1. BaMnSbSe4 (P4/nbm): r²SCAN heat of formation -1.01 eV/atom
2. LaSi<sub>3</sub>Sn<sub>3</sub> (P-3): r²SCAN heat of formation -0.24 eV/atom
3. CrMn<sub>2</sub>S<sub>6</sub>Sb (Cm): r2SCAN+rVV10 heat of formation -0.77 eV/atom
4. BN<sub>2</sub>P (Pmn2<sub>1</sub>): r²SCAN heat of formation -0.64 eV/atom
5. IrLa<sub>2</sub>O<sub>6</sub>Pd (Pnma): r²SCAN heat of formation -2.22 eV/atom
6. AgCoRuScSr (Pmc2<sub>1</sub>): r²SCAN heat of formation 0.02 eV/atom
7. GeLiMnNi (F-43m): r²SCAN heat of formation -0.35 eV/atom
8. Cu4TaO4 (P1): r²SCAN heat of formation -1.40 eV/atom
9. BeCN<sub>2</sub> (Cmc2<sub>1</sub>): r²SCAN heat of formation -0.41 eV/atom
10. In<sub>2</sub>O<sub>5</sub>W (P2<sub>1</sub>): r²SCAN heat of formation -1.91 eV/atom
11. In2SiO5 (Pbcm): r²SCAN heat of formation -2.21 eV/atom
12. Ti2VMn2C2 (I4/mmm): r²SCAN heat of formation -0.63 eV/atom
13. AlGaS<sub>3</sub> (Pnma): HSE heat of formation -1.01 eV/atom
14. S<sub>2</sub>Te (P2): r2SCAN+rVV10 heat of formation 0.07 eV/atom
15. CoCuIn<sub>2</sub>Se<sub>5</sub> (P1): r2SCAN+rVV10 heat of formation -0.48 eV/atom
16. BeSnTe<sub>4</sub>Tl<sub>2</sub> (I-42m): r2SCAN+rVV10 heat of formation -0.33 eV/atom